Calculated properties

1. TiAu₂Zn in P4/mmm, #123: WC (remark: doubtful: it includes the strain energy of another functional's geometry) formation energy from the elements -0.4 eV/atom
2. Ag2Hg2TiS4 in I-42m: DFT (LDA) formation energy from the elements -0.3 eV/atom
3. Gd₃SnS in Pm3̄m, #221: DFT-HSE06 (remark: doubtful: it includes the strain energy of another functional's geometry) formation energy from the elements -1.0 eV/atom
4. Rh₃Ni₃Ru₂Al₈ in P4/mmm, #123: PET-OMat-S (machine-learned potential) formation energy from the elements -0.8 eV/atom
5. Pt2Sn in P63/mmc: PET-OMat-S (machine-learned potential) formation energy from the elements -0.3 eV/atom
6. Ru₄Ni in Immm, #71: DFT-r2SCAN formation energy from the elements 0.1 eV/atom
7. Ti3Mo5 in P4/mmm: vdW-DF-cx (remark: doubtful: it includes the strain energy of another functional's geometry) formation energy from the elements -0.1 eV/atom
8. Mn3Fe6Co2Ni4 in P-1: DFT-r2SCAN (remark: doubtful) formation energy from the elements 0.1 eV/atom